Computed values

According to DFT-LDA, ordered In0.75Ga0.25P0.5Sb0.5 in #12 has a density of states within about 0.2 eV of the Fermi level of 0.450 states/eV per atom.

According to HSE06 hybrid DFT, VIrCo in P63/mmc (-1.5% biaxial strain in the (0001) plane) has a density of states within about 0.2 eV of the Fermi level of 0.440 states/eV per atom, an energy relative to the unstrained cell of 11.55 meV/atom and a mean in-plane stress, positive in tension of -10.52 GPa.

At the HSE12+SOC level, NiMoTi in #69 shows a density of states within about 0.2 eV of the Fermi level of 0.633 states/eV per atom.

At the HSEsol level, MgScY2 in #99 shows a density of states within about 0.2 eV of the Fermi level of 0.977 states/eV per atom and a mean Fermi velocity of 2.526 10⁵ m/s.

At the optB88-vdW level, Lu2N in #164 (on the lattice of Y2N) shows a density of states within about 0.2 eV of the Fermi level of 1.002 states/eV per atom and a mean Fermi velocity of 2.811 10⁵ m/s.

At the HSE12s level, TaGaAs in P4/nmm shows a density of states within about 0.2 eV of the Fermi level of 0.323 states/eV per atom.

At the DFT (PBEsol) level, CuIrTi in #63 (at 7.5 GPa) shows a density of states within about 0.2 eV of the Fermi level of 0.502 states/eV per atom.

At the HSE06 hybrid DFT level, W3Ti in #71 (on the lattice of TiCr3) shows a density of states within about 0.2 eV of the Fermi level of 0.403 states/eV per atom and a mean Fermi velocity of 7.887 10⁵ m/s.

At the DFT-LDA level, ScZrNi2 in Amm2 shows a density of states within about 0.2 eV of the Fermi level of 0.734 states/eV per atom and a mean Fermi velocity of 3.188 10⁵ m/s.

According to HSE06 hybrid DFT, Sc4NiCu3 in P4/mmm has a density of states within about 0.2 eV of the Fermi level of 0.605 states/eV per atom.

At the BLYP level, YCuNiP2 in I-4m2 (on the lattice of CaCuNiP2) shows a density of states within about 0.2 eV of the Fermi level of 0.493 states/eV per atom.

According to SCAN, Zr6AlSn in P4/mmm has a density of states within about 0.2 eV of the Fermi level of 0.819 states/eV per atom.

According to mTASK, CuCa2O3 in #71 has a density of states within about 0.2 eV of the Fermi level of 0.106 states/eV per atom.

At the DFT (PBEsol) level, In2GaZnAu4Ba2 in #21 (+2% biaxial strain in the (001) plane) (remark: doubtful) shows a density of states within about 0.2 eV of the Fermi level of 0.534 states/eV per atom.

At the WC level, GaPdSc in #63 shows a density of states within about 0.2 eV of the Fermi level of 0.468 states/eV per atom.

According to r2SCAN meta-GGA, LiTe2S in Cm has a density of states within about 0.2 eV of the Fermi level of 0.319 states/eV per atom, a mean Fermi velocity of 3.916 10⁵ m/s, a Drude plasma energy (mean over directions) of 2.446 eV and a resistivity times mean free path, ρλ (mean over directions) of 38.38 10⁻¹⁶ Ω m².

At the HSE06 hybrid DFT level, TlRu2Sc3 in #123 (on the lattice of Sc3Ru2Al) shows a density of states within about 0.2 eV of the Fermi level of 0.319 states/eV per atom.

At the AM05 level, Ag3Ru3Mo2 in #38 shows a density of states within about 0.2 eV of the Fermi level of 0.661 states/eV per atom.

At the DFT (PBEsol) level, SnPd2Li in #225 (on the lattice of ZrPd2Sn) shows a density of states within about 0.2 eV of the Fermi level of 0.455 states/eV per atom and a mean Fermi velocity of 7.856 10⁵ m/s.

At the r2SCAN meta-GGA level, InGa2BSb3P in Cm (on the lattice of InGa2BAs3P) shows a density of states within about 0.2 eV of the Fermi level of 0.091 states/eV per atom.

According to r2SCAN meta-GGA, Ti2N in #164 (+1.2% shear strain between [11-20] and [1-100]) has a density of states within about 0.2 eV of the Fermi level of 0.953 states/eV per atom, a mean Fermi velocity of 2.324 10⁵ m/s, an energy relative to the unstrained cell of 0.869 meV/atom and a shear stress of 1.909 GPa.

According to r2SCAN meta-GGA, AuMoTi in #129 has a density of states within about 0.2 eV of the Fermi level of 0.484 states/eV per atom, a Drude plasma energy (mean over directions) of 4.187 eV, a Drude plasma energy (in the basal plane) of 4.428 eV, a Drude plasma energy (along c) of 3.657 eV, a resistivity times mean free path, ρλ (mean over directions) of 13.86 10⁻¹⁶ Ω m² and a resistivity times mean free path, ρλ (in the basal plane) of 12.79 10⁻¹⁶ Ω m².

According to OFR2, PtCuTi in #194 has a density of states within about 0.2 eV of the Fermi level of 0.744 states/eV per atom.

According to DFT (PBEsol), Ga4Co3Ti in #123 has a density of states within about 0.2 eV of the Fermi level of 0.505 states/eV per atom, a shear modulus (Hill average) of 84.65 GPa, a Young's modulus (Hill average) of 218.6 GPa, an elastic constant C11 of 264.9 GPa, an elastic constant C12 of 119.2 GPa and an elastic constant C13 of 146.3 GPa.